Computed values

With DFT-r2SCAN, we obtain for HfO40Sn4TcTi14 (P-1) a largest site-resolved magnetic moment of 1.69 Bohr magnetons, a μ0M of 0.00 T and an energy of the lowest non-ferromagnetic order relative to the ferromagnetic state of -4 meV per magnetic atom.
With DFT-PBEsol, we obtain for C3SnZr4 (P6_3/mmc) a formation enthalpy of -0.93 eV atom⁻¹.
Calculations on Bi2Ge2S5 (P-3m1) with vdW-DF3-opt2 yield a magnetization M of 0.00 Bohr magnetons per atom.
Calculations on KTe2V (C2/m) with r²SCAN+rVV10 (remark: the magnetic order is undecided) yield a magnetization M of 0.52 Bohr magnetons per atom.